First-principles data

According to DD-PBE0 on HSE06 geometries, the Cl–Hf complex (Cl$_{O}$–Hf$_{Zr}$) in monoclinic ZrO$_2$ (charge 0, spin 1/2, on the O site with 3 Zr at a mean 2.09 Å, about C1 symmetry, nucleus: Zr with 7 O at 2.06 to 2.29 Å, 5.58 Å from the atom with the most spin) (remark: not checked against measurements) has a quadrupole interaction constant eQV_zz/h for zirconium-91 of -25.9 MHz.